DFT results

With r²SCAN, we obtain for the (112) surface of DyTi2Ga4 (space group I4/mmm) a γ_surf of 1.47 J m-2. With r²SCAN, we obtain for the (321) surface plane of Zn9Ni2Ba (space group I4_1/amd) (non-spin-polarized) a γ_surf of 1.09 J m-2. With r²SCAN, we obtain for the (111) surface plane of Ga2PtPdLa (space group P4/nmm) (remark: perhaps lowered by a distortion) a γ_surf of 1.25 J m-2. With r²SCAN, we obtain for the (11-23) surface plane of PbSr4O6 (space group R-3c) a γ_surf of 0.96 J m-2. Calculations on the (111) surface plane of Hg2GdCa (space group Fm-3m) with r2SCAN+rVV10 yield a γ_surf of 1.04 J m-2. Calculations on the (112) surface of CaMgPd (space group Pnma) with r²SCAN yield a γ_surf of 0.85 J m-2. Calculations on the (001) surface of MnGa6 (space group P21/m) with r²SCAN yield a γ_surf of 0.70 J m-2. With r2SCAN+rVV10, we obtain for the (111) surface plane of chalcopyrite GaCuTe2 (remark: may be polar) a γ_surf of 0.61 J m-2. Calculations on the (111) surface plane of Al12AuY4 (space group Im-3m) with r²SCAN yield a γ_surf of 1.24 J m-2. Calculations on the (01-12) surface of delafossite AgInO2 (space group R-3m) with r2SCAN+rVV10 yield a γ_surf of 0.96 J m-2. Calculations on the (001) surface plane of In7Pt2Ca (space group I4/mmm) with r2SCAN+rVV10 yield a γ_surf of 0.81 J m-2. With r²SCAN, we obtain for the (001) surface of U3O8(OH)2 (space group P-1) a γ_surf of 0.44 J m-2. With r²SCAN, we obtain for the (100) surface plane of MgSc3C4 (space group Immm) a γ_surf of 1.64 J m-2. With PBEsol, we obtain for the (21-30) surface of HfZr5N6 (space group P63/mcm) a γ_surf of 2.43 J m-2. With r²SCAN, we obtain for the (100) surface of Na5Ca2Al(PO4)4 (space group Cc) (remark: perhaps lowered by a distortion) a γ_surf of 0.80 J m-2. Calculations on the (130) surface of Ca2CdAs2 (space group Cmc21) with r2SCAN+rVV10 yield a γ_surf of 0.85 J m-2. Calculations on the (112) surface of FeSn2 (space group I4/mcm) with r²SCAN yield a γ_surf of 0.82 J m-2. Calculations on the (110) surface plane of OsNbTa2 (space group Fm-3m) with r²SCAN yield a γ_surf of 2.84 J m-2. With r2SCAN+rVV10, we obtain for the (40-1) surface of Th3Sn2N2 (space group C2/m) a γ_surf of 1.00 J m-2. Calculations on the (11-21) surface plane of Fe3MnTa2 (space group P6_3/mmc) with r²SCAN yield a γ_surf of 2.91 J m-2. With r²SCAN, we obtain for the (111) surface plane of Sc4H7 (space group P-43m) a γ_surf of 1.02 J m-2. Calculations on the (011) surface plane of IrY2O6 (space group P2_1/c) with r²SCAN yield a γ_surf of 0.83 J m-2. Calculations on the (111) surface plane of L12-ordered PtFe3 with r²SCAN yield a γ_surf of 2.09 J m-2. With r²SCAN, we obtain for the (10-11) surface plane of RuSr3NaO6 (space group R-3c) (remark: may be polar) a γ_surf of 1.24 J m-2. Calculations on the (0001) surface plane of ZnYGe (space group P6_3/mmc) with r²SCAN yield a γ_surf of 1.52 J m-2. With r²SCAN, we obtain for the (013) surface plane of Ni4La3Si4 (space group Immm) (non-spin-polarized) a γ_surf of 1.29 J m-2. Calculations on the (113) surface plane of Ru4V3Si (space group P4/mmm) with r²SCAN yield a γ_surf of 2.65 J m-2. With r²SCAN, we obtain for the (011) surface of orthorhombic PtSi (space group Pnma) a γ_surf of 1.23 J m-2. With r²SCAN, we obtain for the (10-10) surface of hexagonal Mn3Ge (space group P63/mmc) a γ_surf of 1.14 J m-2. Calculations on the (100) surface plane of Co3W3N (space group Fd-3m) with r²SCAN yield a γ_surf of 2.72 J m-2. Calculations on the (10-14) surface plane of AgNi8Sc3 (space group R3m) with r²SCAN yield a γ_surf of 2.09 J m-2. Calculations on the (331) surface plane of ordered GaAs0.875P0.125 (space group F-43m) with r²SCAN (remark: may be polar) yield a γ_surf of 0.93 J m-2.